DFT results

TcMo2B2 in P4/mbm by r2SCAN meta-GGA → net magnetization 0.0 μB per atom
AlOs2Si2 in P-3m1 by r2SCAN+rVV10 → net magnetization 0.0 μB per atom